Computed values

crystal	symmetry	system	functional	result
Ga2Hf5N3(0001) surface	No. 166	-	the study of adsorption in HSE06+D4 (starting from r2SCAN's structures)	adsorption energy E_ads of CO calculated using HSE06 with the D4 dispersion correction -3.051 eV
chalcopyrite As2BeSi(1 1 0) surface	-	-	the study of adsorption in HSE06+D4 (starting from r2SCAN's structures)	adsorption energy E_ads of CO calculated using HSE06 with the D4 dispersion correction -0.92 eV
AgAsIn2Se2(0 1 0) surface	No. 9	slab: large	the study of adsorption in HSE06+D4 (starting from r2SCAN's structures)	adsorption energy E_ads of CO calculated using HSE06 with the D4 dispersion correction -0.36 eV
corundum-type Mg4O9Ta2(0001) surface	-	-	the study of adsorption in HSE06+D4 (starting from r2SCAN's structures)	adsorption energy E_ads of CO calculated using HSE06 with the D4 dispersion correction -0.43 eV; adsorption energy E_ads of H2O calculated using HSE06 with the D4 dispersion correction -1.00 eV; HSE06+D4 adsorption energy difference (CO minus H2O) 0.57 eV
AsGeMo(2 0 -1) surface	No. 12	-	the study of adsorption in HSE06+D4 (starting from r2SCAN's structures)	adsorption energy E_ads of CO calculated using HSE06 with the D4 dispersion correction -1.67 eV
NbW(1 1 1) surface	No. 65	-	the study of adsorption in HSE06+D4 (starting from r2SCAN's structures)	adsorption energy E_ads of CO calculated using HSE06 with the D4 dispersion correction -2.88 eV
SrCrReO6	P312	(0001) surface	the study of adsorption in HSE06+D4 (starting from r2SCAN's structures)	adsorption energy E_ads of CO calculated using HSE06 with the D4 dispersion correction -0.42 eV
Ag2HgSnTe4	I-4	(100) surface	the study of adsorption in HSE06+D4 (starting from r2SCAN+rVV10's structures)	adsorption energy E_ads of CO calculated using HSE06 with the D4 dispersion correction -0.46 eV
BeCu2GeTe4(1 0 0) surface	No. 82	-	the study of adsorption in HSE06+D4 (starting from r2SCAN's structures)	adsorption energy E_ads of CO calculated using HSE06 with the D4 dispersion correction -0.98 eV
InTe3Y(0 1 0) surface	No. 40	-	the study of adsorption in HSE06+D4 (starting from r2SCAN+rVV10's structures)	adsorption energy E_ads of CO calculated using HSE06 with the D4 dispersion correction -0.10 eV
CHf4N(1 1 0) surface	No. 74	-	the study of adsorption in HSE06+D4 (starting from r2SCAN's structures)	adsorption energy E_ads of CO calculated using HSE06 with the D4 dispersion correction -4.498 eV
Ag2MoO4	Fd-3m	(100) surface	the study of adsorption in HSE06+D4 (starting from r2SCAN's structures)	adsorption energy E_ads of CO calculated using HSE06 with the D4 dispersion correction -0.67 eV